monoclinic HfO₂, aluminum replacing hafnium neighboring aluminum replacing hafnium, charge -1, spin 1/2, about C1 symmetry, nucleus: O with 1 Al at 1.85 Å and 2 Hf at 2.17 to 2.20 Å, 2.38 Å from the atom with the most spin by DD-PBE0 on HSE06 geometries (remark: this charge is never the stable one) → isotropic ¹⁷O hyperfine coupling a -41.9 MHz, axial ¹⁷O hyperfine coupling b (A∥ = a + 2b) -32.9 MHz, quadrupole coupling eQVzz/h of ¹⁷O -2.75 MHz, net spin on the atom (in its Voronoi cell) 0.195 electrons
monoclinic O₂Zr, gold replacing zirconium, charge 0, spin 1/2, about C1 symmetry, nucleus: O with 1 Au at 1.98 Å and 2 Zr at 2.11 to 2.16 Å, 2.78 Å from the atom with the most spin by PBEsol on HSE06 geometries (remark: this charge is never the stable one) → isotropic ¹⁷O hyperfine coupling a -4.41 MHz, axial ¹⁷O hyperfine coupling b (A∥ = a + 2b) -3.83 MHz, quadrupole coupling eQVzz/h of ¹⁷O -7.05 MHz, net spin on the atom (in its Voronoi cell) 0.022 electrons
anatase (O₂Ti), nitrogen replacing oxygen neighboring yttrium replacing titanium, charge -1, spin 1/2, about C2v symmetry, nucleus: O with 3 Ti at 1.84 to 2.01 Å, 3.91 Å from the atom with the most spin, mean of 2 alike by PBEsol on HSE06 geometries (remark: this charge is never the stable one) → isotropic ¹⁷O hyperfine coupling a 1.91 MHz, axial ¹⁷O hyperfine coupling b (A∥ = a + 2b) 0.15 MHz, quadrupole coupling eQVzz/h of ¹⁷O -0.39 MHz, net spin on the atom (in its Voronoi cell) -0.001 electrons
sapphire (Al₂O₃), lanthanum replacing aluminum neighboring interstitial copper, charge +3, spin 1, about C1 symmetry, nucleus: O with 4 Al at 1.89 to 2.16 Å and 1 Cu at 1.93 Å, 1.93 Å from the atom with the most spin by DFT-HSE06 → isotropic ¹⁷O hyperfine coupling a -18.2 MHz, axial ¹⁷O hyperfine coupling b (A∥ = a + 2b) -13.8 MHz, quadrupole coupling eQVzz/h of ¹⁷O -2.91 MHz, field-gradient asymmetry η 0.83, net spin on the atom (in its Voronoi cell) 0.143 electrons, net s spin on the atom (in its PAW sphere) 0.005 electrons
HfZrO4 [Pc], W on Hf's site next to a vacancy of O, polar orthorhombic phase, Hf and Zr in alternate (001) planes, charge +3, spin 1/2, on the O site with 2 Hf and 2 Zr at a mean 2.19 Å, about C1 symmetry, nucleus: O with 1 W at 1.81 Å, 1 Hf at 2.38 Å and 1 Zr at 2.40 Å, 1.81 Å from the atom with the most spin by DD-PBE0 on HSE06 geometries → isotropic ¹⁷O hyperfine coupling a 3.47 MHz, axial ¹⁷O hyperfine coupling b (A∥ = a + 2b) -2.14 MHz, net spin on the atom (in its Voronoi cell) -0.008 electrons
β-Ga₂O₃, silicon replacing gallium neighboring titanium replacing gallium, charge +1, spin 1/2, on the Ga site with 4 O at a mean 1.84 Å and the Ga site with 6 O at a mean 2.00 Å, about Cs symmetry, nucleus: O with 1 Si at 1.65 Å and 1 Ti at 2.08 Å, 2.08 Å from the atom with the most spin by PBEsol on HSE06 geometries → isotropic ¹⁷O hyperfine coupling a -2.06 MHz, axial ¹⁷O hyperfine coupling b (A∥ = a + 2b) -0.20 MHz, quadrupole coupling eQVzz/h of ¹⁷O -3.29 MHz, net spin on the atom (in its Voronoi cell) 0.000 electrons
MgO (magnesium oxide), boron replacing magnesium neighboring fluorine replacing oxygen, charge +1, spin 1/2, about Cs symmetry, nucleus: O with 1 B at 1.51 Å and 5 Mg at 2.09 to 2.46 Å, 1.51 Å from the atom with the most spin by DD-PBE0 on HSE06 geometries → isotropic ¹⁷O hyperfine coupling a -46.1 MHz, axial ¹⁷O hyperfine coupling b (A∥ = a + 2b) -5.59 MHz, quadrupole coupling eQVzz/h of ¹⁷O -4.36 MHz, net spin on the atom (in its Voronoi cell) 0.037 electrons
α-quartz SiO2 [P3221], Sn on Si's site next to Sn on Si's site, charge -1, spin 1/2, about C1 symmetry, nucleus: O with 1 Si at 1.59 Å and 1 Sn at 1.95 Å, 3.57 Å from the atom with the most spin by PBEsol on HSE06 geometries (remark: a lower, rearranged state exists) → isotropic ¹⁷O hyperfine coupling a -86.2 MHz, axial ¹⁷O hyperfine coupling b (A∥ = a + 2b) -6.34 MHz, quadrupole coupling eQVzz/h of ¹⁷O -5.09 MHz, net spin on the atom (in its Voronoi cell) 0.061 electrons
alpha-quartz GeO₂ [P3₁21], magnesium replacing germanium, charge +1, spin 3/2, about C2 symmetry, nucleus: O with 2 Ge at 1.73 to 1.75 Å, 2.68 Å from the atom with the most spin, mean of 2 alike by DD-PBE0 on HSE06 geometries (remark: a lower, rearranged state exists; the ground state is unsure) → isotropic ¹⁷O hyperfine coupling a -1.85 MHz, axial ¹⁷O hyperfine coupling b (A∥ = a + 2b) -2.36 MHz, quadrupole coupling eQVzz/h of ¹⁷O -7.30 MHz, net spin on the atom (in its Voronoi cell) 0.034 electrons